Calculated properties

## P(CH3)3 adsorbed on Al/Cu-terminated θ-CuAl2(101)
optB88-vdW//rev-vdW-DF2 results
remark: the same calculation in rev-vdW-DF2 missed its lab check
adsorption energy ΔE_ads (exothermic negative): -1.22 eV
formation energy w.r.t. CH4(g) + PH3(g) + H2(g): 0.12 eV

## amorphous InZnO_x (In/Zn = 2/1), In atom (bonded to 6 O at 2.07 to 2.37 Å), pristine, quenched model 6
LAK on r2SCAN geometries results
remark: such values missed their lab check, which had only other elements; a learned potential made the glass
C_Q(¹¹⁵In): -259 MHz

## non-crystalline In–Ga–Zn oxide with [In]:[Ga]:[Zn] = 1:2:1, O atom (bonded to 1 In and 2 Ga at 1.84 to 2.06 Å), pristine, quenched model 8
r2SCAN with semicore states results
remark: such values missed their lab check; a learned potential made the glass
¹⁷O quadrupolar coupling constant C_Q: 5.06 MHz

## W(CO)6 on an initially clean (10-10) surface of GaN, non-dissociative adsorption, θ = 1.01 nm⁻²
rev-vdW-DF2//r2SCAN+rVV10 results
remark: not checked against measurements; at best metastable, as a reacted form is lower in r2SCAN+rVV10
adsorbate binding energy E_b (more negative = stronger binding): -1.81 eV

## P on N's site beside a vacancy of N in free-standing monolayer h-BN
rev-vdW-DF2 results
charge state with the lowest formation energy at midgap E_F: 0.00 e

## InGaZnO4 (IGZO) (space group P2/m, #10), iridium incorporated on the gallium sublattice, Ga and Zn ordered in rows, charge 0, spin 1, about Cs symmetry, nucleus: In with 6 O at 2.15 to 2.23 Å, 3.65 Å from the atom with the most spin, mean of 2 alike
HSE06 hybrid DFT results
remark: the isotropic part lacks core polarization
isotropic hyperfine coupling constant a_iso for ¹¹⁵In: 2.67 MHz
anisotropic ¹¹⁵In hyperfine interaction constant b (A∥ = a + 2b): 0.48 MHz

## baddeleyite-type hafnium oxide, defect pair of zirconium incorporated on the hafnium sublattice and scandium incorporated on the hafnium sublattice, charge +1, spin 1, about C1 symmetry, nucleus: O with 1 Sc at 2.16 Å and 2 Hf at 2.16 to 2.23 Å, with the most spin
DD-PBE0 on HSE06 geometries results
¹⁷O A_iso: -21.1 MHz
¹⁷O dipolar hyperfine coupling T (A∥ = a_iso + 2T): -59.8 MHz
¹⁷O nuclear quadrupole coupling e²Qq/h: -14.2 MHz
spin density integrated over the atom's Voronoi cell: 0.803 electrons

## Ti5Si3 (pentatitanium trisilicide) (space group P63/mcm, #193), vacancy-mediated migration of bismuth, replacing titanium, with a titanium-site vacancy as its partner
optB86b-vdW on r2SCAN geometries results
remark: not checked against measurements; activation energies built on it missed their lab check
migration energy along [001]: 2.41 eV
upper bound on the migration barrier for three-dimensional diffusion: 3.52 eV
E_saddle,max (solute hops) − E_min (solute–vacancy pair): 2.41 eV

## amorphous SiO2 with an areal fluorine density of 4.1 atoms/nm², etch step (*O)3SiF + HF(g) → (*O)2SiF2 + *OH (HF breaking the Si-O back bond), at the silicon atom that originally has one 1.56 Å Si-F bond and 1.61, 1.62 and 1.64 Å Si-O bonds, losing the 1.64 Å bond, 1.45 nm² per cell
HSE06-D3(BJ)//r2SCAN+rVV10 with a ωB97M-V cluster correction results
remark: r2SCAN+rVV10 missed its lab check on barriers; one patch of a glass that a learned potential made; one site of one small amorphous model; the surface is metastable, as it has a lower form
barrier height ΔE‡ above the adsorbed pre-reaction complex: 1.29 eV
barrier height relative to the separated reactants: 1.03 eV
reverse barrier: 2.22 eV
overall activation energy (maximum energy increase from any state to any subsequent state): 1.29 eV

## 4H-silicon carbide, defect pair of a missing silicon atom and chlorine incorporated on the carbon sublattice, C_h–Si_k site pair, total magnetization 2 μ_B (q = +1) and 1 μ_B (q = 0)
r2SCAN meta-GGA results
remark: the spin is unsure; such barriers missed their lab check, and real ones can be far lower
Marcus barrier for electron capture in charge state +1: 1.25 eV
height of the crossing point above the initial-state minimum in the configuration coordinate diagram, hole capture at q = 0: 0.73 eV
activation barrier for capture of a hole at charge 0, Marcus model: 0.68 eV

## supported Ta_3 cluster on NH2- and NH-covered β-Si3N4(10-10) (4.5 and 4.5 per nm², respectively), no reaction with the surface
r2SCAN+rVV10 results
remark: this method missed its lab check; may include a change of the surface itself; rests on an intact structure that is metastable against reacting with the surface; the flat form isn't level
total energy difference, heaped or upright configuration minus flat-lying configuration: 0.79 eV

## interstitial H atom near the interface of Al2O3 with Al0.25Ga0.75N(0001), 2.4 Å into the Al0.25Ga0.75N from interface 2, the N face, (000-1), of Al0.25Ga0.75N against Al2O3, bonded to 1 N at charge +1, bonded to 2 Al + 1 Ga at charge -1
TASK results
remark: one site in one model; shallow levels aren't counted
energetically favoured charge state with E_F at the top of the Al0.25Ga0.75N valence band: 1 e
stable defect charge state at E_F = E_C of Al0.25Ga0.75N: -1 e